{"formula": "hexagonal Pd6GeSi2", "sg": "P-62m, hexagonal", "xc": "DFT (r2SCAN)", "volume-normalised absorption cross-section of a small spherical particle in water over 400–700 nm [μm²/μm³]": 14, "volume-normalised absorption cross-section of a small spherical particle in water over 700–1350 nm [μm²/μm³]": 6.0}
{"formula": "orthorhombic InGa2Sn", "sg": "Cmcm, orthorhombic", "xc": "DFT (r2SCAN)", "volume-normalised absorption cross-section of a small spherical particle in water over 400–700 nm [μm²/μm³]": 4.2, "volume-normalised absorption cross-section of a small spherical particle in water over 700–1350 nm [μm²/μm³]": 1.3}
{"formula": "V3Ru", "sg": "Cmcm", "xc": "DFT (r2SCAN)", "volume-normalised absorption cross-section of a small spherical particle in water over 400–700 nm [μm²/μm³]": 8.8, "volume-normalised absorption cross-section of a small spherical particle in water over 700–1350 nm [μm²/μm³]": 3.2}
{"formula": "cubic CaAcZnGa", "sg": "F-43m, cubic", "xc": "DFT (r2SCAN)", "volume-normalised absorption cross-section of a small spherical particle in water over 400–700 nm [μm²/μm³]": 14, "volume-normalised absorption cross-section of a small spherical particle in water over 700–1350 nm [μm²/μm³]": 5.6}
{"formula": "tetragonal Pd5ZnSe", "sg": "P4/mmm, tetragonal", "xc": "DFT (r2SCAN)", "volume-normalised absorption cross-section of a small spherical particle in water over 400–700 nm [μm²/μm³]": 16, "volume-normalised absorption cross-section of a small spherical particle in water over 700–1350 nm [μm²/μm³]": 2.8}
{"formula": "Hf3O", "sg": "P6322", "xc": "DFT (r2SCAN)", "volume-normalised absorption cross-section of a small spherical particle in water over 400–700 nm [μm²/μm³]": 13, "volume-normalised absorption cross-section of a small spherical particle in water over 700–1350 nm [μm²/μm³]": 5.5}
{"formula": "tetragonal Hf5MnRh4", "sg": "P4/mmm, tetragonal", "xc": "DFT (r2SCAN)", "volume-normalised absorption cross-section of a small spherical particle in water over 400–700 nm [μm²/μm³]": 16, "volume-normalised absorption cross-section of a small spherical particle in water over 700–1350 nm [μm²/μm³]": 6.8}
{"formula": "Sc2RhSi3", "sg": "Cm", "xc": "DFT (r2SCAN)", "volume-normalised absorption cross-section of a small spherical particle in water over 400–700 nm [μm²/μm³]": 14, "volume-normalised absorption cross-section of a small spherical particle in water over 700–1350 nm [μm²/μm³]": 4.7}
{"formula": "hexagonal ScTiIr", "sg": "P-62m, hexagonal", "xc": "DFT (r2SCAN)", "volume-normalised absorption cross-section of a small spherical particle in water over 400–700 nm [μm²/μm³]": 11, "volume-normalised absorption cross-section of a small spherical particle in water over 700–1350 nm [μm²/μm³]": 5.8}
{"formula": "monoclinic Sr2MgAg2", "sg": "C2/c, monoclinic", "xc": "DFT (r2SCAN)", "volume-normalised absorption cross-section of a small spherical particle in water over 400–700 nm [μm²/μm³]": 41, "volume-normalised absorption cross-section of a small spherical particle in water over 700–1350 nm [μm²/μm³]": 4.1}
{"formula": "Li4Y3ThS8", "sg": "R-3m", "xc": "DFT (r2SCAN)", "volume-normalised absorption cross-section of a small spherical particle in water over 400–700 nm [μm²/μm³]": 0.72, "volume-normalised absorption cross-section of a small spherical particle in water over 700–1350 nm [μm²/μm³]": 3.5}
{"formula": "cubic ScMgPt2", "sg": "Fm-3m, cubic", "xc": "DFT (r2SCAN)", "volume-normalised absorption cross-section of a small spherical particle in water over 400–700 nm [μm²/μm³]": 36, "volume-normalised absorption cross-section of a small spherical particle in water over 700–1350 nm [μm²/μm³]": 2.0}
{"formula": "BaIr2GaB", "sg": "I4mm", "xc": "DFT (r2SCAN)", "volume-normalised absorption cross-section of a small spherical particle in water over 400–700 nm [μm²/μm³]": 12, "volume-normalised absorption cross-section of a small spherical particle in water over 700–1350 nm [μm²/μm³]": 4.6}
{"formula": "tetragonal SrAu2Ga2", "sg": "I4/mmm, tetragonal", "xc": "DFT (r2SCAN)", "volume-normalised absorption cross-section of a small spherical particle in water over 400–700 nm [μm²/μm³]": 29, "volume-normalised absorption cross-section of a small spherical particle in water over 700–1350 nm [μm²/μm³]": 4.5}
{"formula": "cubic Y6ScS8", "sg": "Fm-3m, cubic", "xc": "DFT (r2SCAN)", "volume-normalised absorption cross-section of a small spherical particle in water over 400–700 nm [μm²/μm³]": 36, "volume-normalised absorption cross-section of a small spherical particle in water over 700–1350 nm [μm²/μm³]": 16}
{"formula": "cubic Cu13Ge3WS16", "sg": "P-43n, cubic", "xc": "DFT (r2SCAN)", "volume-normalised absorption cross-section of a small spherical particle in water over 400–700 nm [μm²/μm³]": 12, "volume-normalised absorption cross-section of a small spherical particle in water over 700–1350 nm [μm²/μm³]": 2.0}
{"formula": "Sc4BS3", "sg": "Cmmm", "xc": "DFT (r2SCAN)", "volume-normalised absorption cross-section of a small spherical particle in water over 400–700 nm [μm²/μm³]": 21, "volume-normalised absorption cross-section of a small spherical particle in water over 700–1350 nm [μm²/μm³]": 9.3}
{"formula": "tetragonal CaLa2Sb2", "sg": "P4/mbm, tetragonal", "xc": "r2SCAN+rVV10", "volume-normalised absorption cross-section of a small spherical particle in water over 400–700 nm [μm²/μm³]": 12, "volume-normalised absorption cross-section of a small spherical particle in water over 700–1350 nm [μm²/μm³]": 6.0}
{"formula": "CePd2Si2", "sg": "I4/mmm", "xc": "DFT (r2SCAN)", "volume-normalised absorption cross-section of a small spherical particle in water over 400–700 nm [μm²/μm³]": 25, "volume-normalised absorption cross-section of a small spherical particle in water over 700–1350 nm [μm²/μm³]": 5.5}
{"formula": "rhombohedral W2CrMn3", "sg": "R-3m, rhombohedral", "xc": "DFT (r2SCAN)", "volume-normalised absorption cross-section of a small spherical particle in water over 400–700 nm [μm²/μm³]": 8.5, "volume-normalised absorption cross-section of a small spherical particle in water over 700–1350 nm [μm²/μm³]": 3.5}
{"formula": "Nb5MoRu2", "sg": "I4/mmm", "xc": "DFT (r2SCAN)", "volume-normalised absorption cross-section of a small spherical particle in water over 400–700 nm [μm²/μm³]": 9.4, "volume-normalised absorption cross-section of a small spherical particle in water over 700–1350 nm [μm²/μm³]": 2.5}
{"formula": "C14 ScOs2", "xc": "DFT (r2SCAN)", "volume-normalised absorption cross-section of a small spherical particle in water over 400–700 nm [μm²/μm³]": 11, "volume-normalised absorption cross-section of a small spherical particle in water over 700–1350 nm [μm²/μm³]": 3.6}
{"formula": "monoclinic In3BiSe", "sg": "P21/m, monoclinic", "xc": "r2SCAN+rVV10", "volume-normalised absorption cross-section of a small spherical particle in water over 400–700 nm [μm²/μm³]": 10, "volume-normalised absorption cross-section of a small spherical particle in water over 700–1350 nm [μm²/μm³]": 2.9}
{"formula": "ZrCoNi4", "sg": "F-43m", "xc": "DFT (r2SCAN)", "volume-normalised absorption cross-section of a small spherical particle in water over 400–700 nm [μm²/μm³]": 16, "volume-normalised absorption cross-section of a small spherical particle in water over 700–1350 nm [μm²/μm³]": 3.4}